According to DFT-LDA, MgPd2Ag [P4/mmm] has a calculated VBM–CBM gap of 0.00 eV.
At the r2SCAN meta-GGA level, rhombohedral Au1 Ca2 Cl1 O2 [#166] (+2% biaxial strain in the (0001) plane) shows a volume of 19.4 A^3/atom.
According to rVV10, monoclinic C4H8N12S6 [#14] has a crystallographic density Dx of 1.847 g/cm3, a nearest-neighbor distance averaged over all atoms of 1.297 Å, a lattice parameter along the a axis of 9.192 Å, a lattice parameter b of 8.887 Å, a c of 11.94 Å and a lattice parameter β (conventional cell) of 129.8 °.
According to r2SCAN meta-GGA, TiCuB [P-3m1] (-3% biaxial strain in the (0001) plane) (remark: doubtful: the average over energy may be far from the value at the Fermi level itself, and can even change the other way) has a density of states within about 0.2 eV of the Fermi energy of 0.512 states/eV per atom.
At the DFT-LDA level, orthorhombic Ga1 Nb1 [#62] (remark: doubtful: it includes the strain energy of another functional's geometry) shows a formation energy from the elements of -0.36 eV atom⁻¹.
At the r2SCAN meta-GGA level, hexagonal Ge6 Ir6 U1 [#191] (remark: not the ground state) shows a total magnetic moment per atom of 0.17 μ_B/atom.
According to MACE-MPA-0 (machine-learned potential), tetragonal Ba1 Se2 Te1 [#113] has a volume of 31.6 A^3/atom.
According to optB88-vdW, tetragonal Cr1 F6 Nb1 [#123] (no spin) has a density of states within about 0.2 eV of the Fermi energy of 1.256 states/eV per atom and an energy difference ΔE relative to the ferromagnetically initialised solution of 1635 meV per Cr atom.